{"formula": "BiThO6I", "sg": "P2_1/c", "xc": "r2SCAN+D4", "ρ [g/cm³]": 8.31, "ΔE vs. competing phases [meV per atom]": 14}